{"compound": "orthorhombic CoCuAu8", "space_group": "Cmmm, orthorhombic", "method": "DFT (PBEsol)", "remark": "not the ground state; doubtful", "density of states within about 0.2 eV of the Fermi level [states/eV per atom]": 0.684}